Computed values

Compound & Symmetry & Case & Theory & Result \\
\hline
Ga7AlTe4Se4 & P3m1, No. 156 & Pb_Ga (site 5 of 7), 1 in 21 & r²SCAN+D3(BJ) & cell length a 3.942 Å; lattice parameter c 33.12 Å; average distance from the impurity site to the 4 nearest atoms 2.869 Å; relative change in mean atomic volume 1.211 % \\
Ta2Si (ditantalum silicide) & I4/mcm, No. 140 & In_Si, 12.5% In & r²SCAN & cell length a 6.213 Å; lattice parameter c 5.102 Å; average distance from the impurity site to the 10 nearest atoms 2.717 Å; relative change in mean atomic volume 2.515 % \\
HfTiGe2O8 & Pm, No. 6 & - & HSE & cell length a 4.542 Å; b 2.986 Å; lattice parameter c 9.141 Å; β (conventional cell) 90.09 deg \\
KRhO2 & R-3m, No. 166 & N_O, 25% N & HSE & cell length a 3.180 Å; lattice parameter c 17.34 Å; average distance from the impurity site to the 3 nearest atoms 1.984 Å; relative change in mean atomic volume 0.968 % \\